crystal; symmetry; case; method; remark; result
Ag3PS4; Pmn21; (100) surface, 11.3 Å film; PBE0@PBE; -; EA 3.16 eV
FeCo2Ni; P4/mmm; -; LDA; doubtful: it includes the strain energy of another functional's geometry; E_form 0.04 eV atom⁻¹
In3AsSb2; No. 156; neutral Sb_In (next to 4 Sb), 24-atom simulation cell; PBEsol; -; "average outward displacement of the defect's nearest neighbors 0.121 Å; largest displacement magnitude among host-lattice atoms 0.169 Å"
Sn8Te3SSe4; -; isolated sheet; LDA; -; "mean nearest-neighbor separation 2.739 Å; separation of the outermost nuclei along the surface normal 2.983 Å; unit cell dimension a 8.544 Å; average S nearest-neighbor distance 2.545 Å; average Te nearest-neighbor distance 2.894 Å"